r2SCAN+rVV10 gives W(CO)6 adsorbed on a full inhibitor layer of (dimethylamino)trimethylsilane (bound by SiMe3(NMe2) + H* → SiC3H9* + C2H7N; 2.7 per nm²), less one molecule per cell, on OH-terminated amorphous Al2O3 (7.2 OH nm⁻²) (1.11 nm² cell) (remark: one patch of a glass that a learned potential made; the slab has a lower form) a d(O_ads–H_surf), shortest of 2.27 Å, a Δz of the precursor's W from the undisturbed layer's top heavy atom, positive above it of 0.0 Å and a net charge of the adsorbed molecule by Bader charge analysis of -0.04 e.